r2SCAN meta-GGA gives a Si vacancy near the interface of SiO2 on 4H-SiC(11-20) (5.3 Å inside the 4H-SiC as measured from interface 2, site with 4 bonds to C) (remark: one site in one model; the same calculation in HSE06 missed its lab check) an effective correlation energy U (charge -2) of 0.49 eV and an effective correlation energy U (charge -3) of 0.44 eV.
HSE06 hybrid DFT predicts that a Ga dangling bond with two As and one O back-bond near the Al2O3/cation-terminated In0.5Ga0.5As(001) interface (0.3 Å from interface 2 on the In0.5Ga0.5As side, bottom cation-terminated In0.5Ga0.5As(001) surface in contact with Al2O3) (remark: one site in one model; its depth differs with its charge; this method failed its lab check on Si and SiC) has an effective correlation energy U (charge 0) of -0.26 eV.
r2SCAN meta-GGA gives N on O's site in amorphous In-Zn oxide (In:Zn = 2:1) (at an O site originally bonded to Zn at 1.96 Å, Zn at 2.04 Å, In at 2.13 Å, In at 2.20 Å) (remark: a learned potential made the glass; not checked against measurements, and a related check on crystals missed; a single hole may be bound too weakly; one site in one model) an effective correlation energy U of 0.41 eV.
r2SCAN meta-GGA gives O interstitial in amorphous InGaZnO4 (peroxo site, q = 0 geometry: d(O–Ga) = 1.88 Å, d(O–Zn) = 1.98 Å, d(O′–Zn) = 2.02 Å, d(O′–In) = 2.45 Å) (remark: a learned potential made the glass; not checked against measurements, and a related check on crystals missed; a single hole may be bound too weakly; one site in one model; includes a lasting rearrangement of the glass) an effective correlation energy U of -0.35 eV.
HSE06 hybrid DFT gives substitutional N on the O site in amorphous In-Zn-O (In:Zn = 1:5) (O site originally coordinated by Zn (1.94 Å) and two In (2.09 and 2.25 Å)) (remark: a learned potential made the glass; not checked against measurements, and a related check on crystals missed; a single hole may be bound too weakly; one site in one model; may include the glass's own relaxation) an effective correlation energy U of -0.86 eV.
HSE06 (relaxed in HSE06) gives self-trapped holes (a peroxide at charge +2) in amorphous In-Ga oxide (In:Ga = 2:1) (on atoms within a few Å of an O site at the top of the valence band, originally bonded to In at 2.02 Å, In at 2.07 Å, In at 2.14 Å) (remark: a learned potential made the glass; not checked against measurements, and a related check on crystals missed; one site in one model) an effective correlation energy U of -1.00 eV.
TASK gives a Si dangling bond (backed by three Si, a centre of the Pb family) near the interface of SiO2 on Si(111) (1.1 Å from interface 1 on the Si side) (remark: one site in one model; the same calculation in HSE06 failed its lab check) an effective correlation energy U (charge 0) of 1.03 eV.
HISS gives an O vacancy near the interface of amorphous Al2O3 on amorphous SiO2 (0.1 Å into the amorphous SiO2 from interface 2, at a site bonded to 1 Al + 1 Si) (remark: one site in one model; a nearby site is lower; a lower state of another sort isn't counted; includes a wider rearrangement of the stack; not converged with the cell's size; the same calculation in HSE06 missed its lab check) an effective correlation energy U (charge +1) of -0.34 eV.
r2SCAN meta-GGA predicts that interstitial H near the interface of HfO2 on Si(001) (0.3 Å into the Si from interface 1, the upper (001) face of Si against HfO2, bonded to 1 O at charge +1, bonded to 2 Hf at charge -1) (remark: one site in one model; a lower state of another sort isn't counted; its depth differs with its charge; the same calculation in HSE06 missed its lab check) has an effective correlation energy U (charge 0) of -3.03 eV.
HSE06 (relaxed in HSE06) gives substitutional N at the O site in a-InGaZnO with In:Ga:Zn = 1:1:4 (O site, d(Ga–O) = 1.85, 1.85 Å and d(Zn–O) = 1.92 Å in the defect-free cell) (remark: a learned potential made the glass; not checked against measurements, and a related check on crystals missed; one site in one model) an effective correlation energy U of 0.17 eV.
HISS predicts that a-Al2O3/a-InGaZnO4 interface with a nearby oxygen vacancy (a-InGaZnO4 side, 1.5 Å from interface 1, local coordination 1 Ga + 2 In) (remark: one site in one model; a nearby site is lower; a lower state of another sort isn't counted; the carrier is trapped on other atoms nearby; a lower structure may be missing; the same calculation in HSE06 missed its lab check) has an effective correlation energy U (charge +1) of -0.28 eV.
DD-PBE0 predicts that substitutional N on the O site in amorphous Ga-Zn-O (Ga:Zn = 1:2) (O site, d(Ga–O) = 1.86, 1.87 Å and d(Zn–O) = 2.00 Å in the defect-free cell) (remark: a learned potential made the glass; not checked against measurements, and a related check on crystals missed; a single hole may be bound too weakly; one site in one model) has an effective correlation energy U of -0.08 eV.